First-principles data

1. InGaZnO₄ in the amorphous phase, O atom (neighbours Ga at 1.90 Å (which has 3 O), Zn at 2.03 Å (4 O), In at 2.18 Å (6 O), In at 2.64 Å (6 O); 2.86 Å from the defect) at an O vacancy (charge +1; the missing O was bonded to 1 Ga and 2 Zn; nearest metals Ga at 1.7 Å, Zn at 2.1 Å, Zn at 2.4 Å, Ga at 3.2 Å and Ga at 3.4 Å): LAK on r2SCAN geometries (remark: not checked against measurements; a learned potential made the glass; it may ionize in a larger cell; this form is never the stable one in HSE06) isotropic ¹⁷O hyperfine coupling -95.0 MHz, principal ¹⁷O hyperfine value (smallest in size) -86.0 MHz, principal ¹⁷O hyperfine value (middle in size) -86.0 MHz, principal ¹⁷O hyperfine value (largest in size) -112 MHz
2. amorphous oxide with a metal composition of In:Ga:Zn = 4:1:1, Ga atom (neighbours O at 1.81, 1.83, 1.85 and 2.00 Å; nearest metal Ga at 2.83 Å; 2.19 Å from the defect) at an O vacancy (charge +2; the missing O was bonded to 2 In and 1 Ga; nearest metals In at 2.1 Å, In at 2.2 Å, Ga at 2.2 Å, In at 3.2 Å and In at 3.9 Å): r2SCAN ΔSCF (remark: not checked against measurements; a learned potential made the glass; without the cell's charged background, about 0.2 eV higher per unit of positive charge) core-level Ga 2p binding-energy shift (relative to its element's mean in the defect-free film) 0.41 eV